DFT results

With LAK with a full core hole on r2SCAN geometries, we obtain for an O atom (of a hydroxyl; neighbours Ga at 1.93 Å (which has 4 O), Ga at 2.05 Å (5 O), In at 2.57 Å (5 O); H at 0.982 Å; 0.98 Å from the defect) at interstitial H (charge +1; as a hydroxyl; nearest metals Ga at 2.3 Å, Ga at 2.5 Å, In at 3.2 Å, Ga at 3.4 Å and In at 3.5 Å) in InGaZnO4 quenched into the amorphous state at 270 K ps⁻¹ (1 eV broadening, energy scale calibrated to ZnO's measured peak) (remark: not checked against measurements; a learned potential made the glass; includes a lasting rearrangement of the glass) a X-ray absorption cross section at the single peak of the oxygen K edge of 2.26 Mb.